{"formula": "Zr4Mo", "sg": "I4/m", "xc": "mBEEF", "density of states N(E) averaged over approximately E_F ± 0.2 eV [states/eV per atom]": 1.200}
{"formula": "MoSi", "sg": "Pm3̄m, cubic", "xc": "MS2", "density of states N(E) averaged over approximately E_F ± 0.2 eV [states/eV per atom]": 1.171, "average band velocity magnitude at E_F [10⁵ m/s]": 4.373}
{"formula": "TaMn₄Rh", "sg": "F4̄3m, cubic", "xc": "WC", "remark": "doubtful: the average over energy may be far from the value at the Fermi level itself, and can even change the other way", "density of states N(E) averaged over approximately E_F ± 0.2 eV [states/eV per atom]": 0.990}
{"formula": "RhCu", "sg": "R3̄m, rhombohedral", "xc": "DFT (r2SCAN)", "density of states N(E) averaged over approximately E_F ± 0.2 eV [states/eV per atom]": 1.284, "average band velocity magnitude at E_F [10⁵ m/s]": 3.653, "orientationally averaged unscreened plasma frequency [eV]": 7.195, "basal-plane Drude plasma energy ħω_p [eV]": 7.689, "free-carrier plasma energy in the c direction [eV]": 6.088, "orientationally averaged ρλ figure of merit [10⁻¹⁶ Ω m²]": 5.032}
{"formula": "TiZrIn", "sg": "I4mm", "xc": "hybrid DFT (HSE06)", "density of states N(E) averaged over approximately E_F ± 0.2 eV [states/eV per atom]": 0.481, "average band velocity magnitude at E_F [10⁵ m/s]": 4.424}
{"formula": "La₂AgSn₃", "sg": "Cm, monoclinic", "xc": "hybrid DFT (HSE06)", "density of states N(E) averaged over approximately E_F ± 0.2 eV [states/eV per atom]": 0.399}
{"formula": "Ta₃W₂", "sg": "R3̄m, rhombohedral", "xc": "hybrid DFT (HSE06)", "density of states N(E) averaged over approximately E_F ± 0.2 eV [states/eV per atom]": 0.708}
{"formula": "Rh₂CuSn", "sg": "P4/mmm, tetragonal", "xc": "DFT-PBEsol", "density of states N(E) averaged over approximately E_F ± 0.2 eV [states/eV per atom]": 0.636, "average band velocity magnitude at E_F [10⁵ m/s]": 2.712, "polycrystalline shear modulus in the Voigt-Reuss-Hill approximation [GPa]": 65.45, "VRH-averaged elastic modulus E [GPa]": 177.2, "C11 [GPa]": 320.0, "C12 [GPa]": 97.78}
{"formula": "3R-niobium(IV) sulfide", "case": "biaxial ε_∥ = +1%, (0001) plane", "xc": "OFR2", "density of states N(E) averaged over approximately E_F ± 0.2 eV [states/eV per atom]": 1.002, "average band velocity magnitude at E_F [10⁵ m/s]": 2.036}
{"formula": "PdCuZn₂", "sg": "P4/mmm, tetragonal", "xc": "DFT (LDA)", "density of states N(E) averaged over approximately E_F ± 0.2 eV [states/eV per atom]": 0.322, "average band velocity magnitude at E_F [10⁵ m/s]": 8.671}
{"formula": "TiPt₂Se₆", "sg": "P3̄m1, trigonal", "xc": "MS-B86bl", "density of states N(E) averaged over approximately E_F ± 0.2 eV [states/eV per atom]": 0.187}
{"formula": "V₃Re", "sg": "Fm3̄m, cubic", "xc": "DFT-PBEsol", "density of states N(E) averaged over approximately E_F ± 0.2 eV [states/eV per atom]": 0.919, "average band velocity magnitude at E_F [10⁵ m/s]": 4.834, "orientationally averaged unscreened plasma frequency [eV]": 7.280, "orientationally averaged ρλ figure of merit [10⁻¹⁶ Ω m²]": 5.566}